First-principles data

| Crystal | Symmetry | Case | Functional | S adsorption energy (HSE06+D4) [eV] |
|---|---|---|---|---|
| CdAg2SiTe3Se | No. 8 | (010) slab | the study of adsorption in HSE06+D4 (starting from r²SCAN+rVV10's structures) | -0.07 |
| AlCu3Pt4 | No. 139 | (114) slab | the study of adsorption in HSE06+D4 (starting from r²SCAN's structures) | -1.64 |